First-principles data

compound  space group  method  remark  excess enthalpy over a mechanical mixture of I4/mmm Zr$_3$W$_2$ and I4/mmm Zr$_3$Mo$_2$ [meV atom⁻¹]
Zr3MoW  Cmcm  DFT-HSE06  doubtful: it includes the strain energy of another functional's geometry  1.259
Mo$_3$WZr$_6$  Amm2  DFT-HSE06  doubtful: it includes the strain energy of another functional's geometry  -0.497